Calculated properties

When Tl3CdNi4O14 [R-3m] is calculated with DFT-r2SCAN, the bulk elastic modulus is 201 GPa.
When Na3Ni7Al6O24 [Amm2] is calculated with DFT-r2SCAN, the bulk elastic modulus is 86 GPa.
When Ca2SnS4 [I-42d] is calculated with r2SCAN+rVV10, the bulk elastic modulus is 39 GPa.
When Mn6SiB2 [P-6] is calculated with DFT-r2SCAN, the bulk elastic modulus is 167 GPa.
When MnPtS4 [Imma] is calculated with DFT-r2SCAN, the bulk elastic modulus is 54 GPa.
We ran r2SCAN+rVV10 on TlIn3Al4Se8 [P-1] and found that its bulk elastic modulus is 35 GPa.
When Hf9Zn7 [Pm-3m] is calculated with DFT-r2SCAN, the bulk elastic modulus is 117 GPa.
When Mn2O(AsO4) [C2/c] is calculated with DFT-r2SCAN, the bulk elastic modulus is 111 GPa.